[PBE] NbN [P6₃mc]: D(E) averaged from about 0.2 eV below to about 0.2 eV above E_F = 0.297 states/eV per atom, mean Fermi velocity ⟨v_F⟩ = 3.195 10⁵ m/s
[PBE] Y2ScInN4 [Cccm]: harmonic average of the effective mass of holes over crystal directions = 0.406 m_e, relative energy vs. I4̄m2 ordering = -4.315 meV/atom
[LDA] Ti₃TaCo₁₂ [R3̄m], +2.4% equibiaxial strain in (0001): lattice parameter a = 5.077 Å, lattice constant c = 23.95 Å, volumetric mass density = 9.617 g/cm3, mean nearest-neighbour distance = 2.466 Å, minimum first-shell distance around Ti = 2.454 Å, longest Ti–neighbour distance in the first coordination sphere = 2.538 Å
[LDA] AuAg₃ [Cmmm]: longest Au–neighbour distance in the first coordination sphere = 2.842 Å
[PBE] Mn₂Ni₅ [Immm]: total magnetic moment per atom = 1.44 μB per atom
[MACE-MPA-0 (machine-learned potential)] InAl3SbAs3 [Cm] (remark: without LO-TO splitting): top zone-centre optical mode = 327 1/cm
[PBE] AuGaSe₂ [R3m]: compression modulus = 48 GPa
[SevenNet-l3i5 (machine-learned potential)] Rh₃Co₃Al₂ [P6̄m2]: formation energy = -0.32 eV/atom
[PBE+D3(BJ)] TiMo2VS8 [P-6m2]: volumetric mass density = 4.373 g/cm3, mean nearest-neighbour distance = 2.389 Å, lattice parameter a = 3.180 Å, lattice constant c = 23.72 Å, mean Ti-site bond distance (CN = 6) = 2.394 Å
[optB88-vdW] ordered In₀.₇₅Al₀.₂₅N [Pm], +0.75% equibiaxial strain in (100): harmonic average of the effective mass of holes over crystal directions = 0.184 m_e
[r2SCAN] Ta₂Cr₂TiC₅ [I4/mmm], lattice parameters set to Ta₂W₂TiC₅ values: total magnetic moment per atom = 0.49 μB per atom
[PBEsol] LiMg₂ [P6₃/mmc], uniaxial [0001] strain of -2%: V/N = 20.9 Å³ per atom